First-principles data

At the detailed balance with unit sticking on r2SCAN+rVV10//rev-vdW-DF2 level, the Mo(C$_6$H$_6$)$_2$/Mo(111) adsorption system (remark: the same calculation in rev-vdW-DF2 missed its lab check on binding energies) shows a log10 of the desorption rate constant in s⁻¹ (200 °C) of -2.1 and a log10 of the desorption rate constant in s⁻¹ (300 °C) of 1.1.